DFT results

| Formula | Space group | System | Theory | Remark | Volume [A^3/atom] |
|---|---|---|---|---|---|
| Cu2MgGeSSe3 | Cm | at p = 2 GPa | HSE06 hybrid DFT | - | 21.4 |
| VNb3C2N2 | P4/mmm | - | r2SCAN meta-GGA | - | 10.5 |
| Bi2Sb2S3Se3 | R3m | - | PET-OMAD-S+D3(BJ) (machine-learned potential) | - | 24.4 |
| WTlOI4 | C2/m | - | vdW-DF3-opt2 | - | 30.9 |
| Co2HfSi2 | I4/mmm | (100) plane strained biaxially by +0.75% | HSE06 hybrid DFT | - | 13.1 |
| SrCuBi | P-6m2 | - | r2SCAN meta-GGA | - | 28.1 |
| PbCd3Se3Te | Pmm2 | (010) plane strained biaxially by -3% | DFT (PBEsol) | - | 31.4 |
| GaAl2In2BAs6 | Cm | - | r2SCAN+D3(BJ) | - | 22.5 |
| Mg3ZnSi2O8 | Cm | - | r2SCAN meta-GGA | - | 8.7 |
| Sn2ScSbS5 | R3m | - | DFT-LDA | - | 22.8 |
| SrWF6 | P312 | - | DFT-LDA | - | 15.8 |
| BaMgGaSn2 | I-4m2 | - | DFT (PBEsol) | - | 27.7 |
| Sb2SSeTe | P21/m | - | rVV10 | - | 29.9 |
| BeZn3Se4 | R3m | - | r2SCAN+rVV10 | - | 21.1 |
| K2MnH5 | P4/mmm | - | PET-OMat-S (machine-learned potential) | not the ground state | 15.9 |
| TiGe | P21/m | - | DFT (PBEsol) | - | 15.6 |
| Li2BiAsO6 | C2 | - | r2SCAN meta-GGA | - | 11.3 |
| HgZn3Se3Te | Pmm2 | - | r2SCAN meta-GGA | - | 25.8 |
| NaZr2BiTe2 | R-3m | at p = 1.5 GPa | DFT (PBEsol) | - | 26.4 |
| Mg2In2O5 | R3m | +3% [0001] uniaxial strain | DFT (PBEsol) | - | 13.2 |
| CaZnGe | P4/nmm | - | HSE06 hybrid DFT | - | 21.4 |
| La2HfZrGe2 | Immm | - | PET-OMat-S (machine-learned potential) | - | 25.4 |
| BeCN2 | I-42d | - | PET-MAD-S 1.6 (machine-learned potential) | - | 9.5 |
| Mo2CSi | Pmn21 | - | r2SCAN meta-GGA | - | 12.9 |